DFT results

## K3Mo4O13 in I4/mmm
DFT (r2SCAN) results
heat of formation: -2.16 eV per atom